Calculated properties

r2SCAN meta-GGA gives Nb2InC (space group R-3m) a V/N of 15.9 Å³/atom.
GW (G₀W₀@HSE06) predicts that Al3GaO4 (space group P1) (-2.4% uniaxial strain along [001]) has a computed smallest direct gap of 4.897 eV.
GGA-PBEsol gives TiCrNiAl (space group F-43m) (remark: without LO-TO splitting) an ω_max(Γ) of 334 1/cm.
GLLB-SC gives wurtzite AlAs (space group P63mc) (+1.2% uniaxial strain along [0001]) a computed smallest direct gap of 3.167 eV. Experiment gives unstrained AlAs (cubic, F-43m) a smallest direct gap of 2.95 eV.
DD-PBE0 gives Na3LiH4S4 (space group P1) (on the lattice of Na3LiH4Se4) a computed band-gap energy of 6.04 eV.
r2SCAN-L gives FeCd2Ag (space group P4/mmm) (+1% biaxial strain in the (001) plane) an electronic DOS in a window of about ±0.2 eV centered on the Fermi energy of 0.539 states/eV per atom, a mean Fermi speed of 5.433 10⁵ m/s, a spin polarization near the Fermi level of -41.23 %, a largest local magnetic moment (spin contribution) of 2.787 μB and a mean in-plane stress σ_∥ (positive = tensile) of 0.730 GPa.
HSE06 hybrid DFT predicts that NaHSe (space group P21/m) has a unit-cell edge length a of 4.110 angstrom, a lattice constant b of 4.704 angstrom, a c-axis length of 6.209 angstrom, a density of 2.895 g/cm^3, a mean NN distance of 1.888 angstrom and a conventional unit-cell parameter β of 100.2 degrees.
r2SCAN meta-GGA predicts that RbK2NaBr4 (space group P2/m) has a density of 2.985 g/cm^3, a mean NN distance of 3.215 angstrom, a unit-cell edge length a of 8.005 angstrom, a lattice constant b of 4.628 angstrom, a c-axis length of 8.055 angstrom and a conventional unit-cell parameter β of 109.3 degrees.
SG4 gives In2Ga2AsP2Sb (space group P2) a computed band-gap energy of 0.00 eV.
HSE06 hybrid DFT gives Sc3Sb2 (space group R-3m) an electronic DOS in a window of about ±0.2 eV centered on the Fermi energy of 0.724 states/eV per atom.
SevenNet-l3i5+D3(BJ) (machine-learned potential) gives LiSrAs (space group P63/mmc) an elastic stiffness coefficient c44 of 33.77 GPa, a Poisson's ratio ν_H in the Hill approximation of 0.227, a longitudinal wave speed c_L in a polycrystal of 4.554 km s⁻¹, a polycrystalline transverse sound velocity of 2.706 km s⁻¹ and an elastic-constant Debye temperature T_D of 314.4 K.
MACE-MPA-0 (machine-learned potential) predicts that TaFe2In (space group Fm-3m) has a formation energy per atom of 0.02 eV/atom.
MACE-MPA-0+D3(BJ) (machine-learned potential) predicts that CdHgZn2S4 (space group Cm) has a V/N of 22.4 Å³/atom.
GGA-PBEsol gives YNbO4 (space group F-43m) a formation energy per atom of -3.02 eV/atom.
rev-vdW-DF2 predicts that CuFeI4 (space group I-4) (remark: not the ground state; doubtful: it includes the strain energy of another functional's geometry) has a formation energy per atom of -0.44 eV/atom.
r2SCAN+D3(BJ) gives I2Cl (space group C2) (remark: doubtful: it relaxed to a cell whose proportions differ from the given one's by over 8%) a V/N of 38.4 Å³/atom.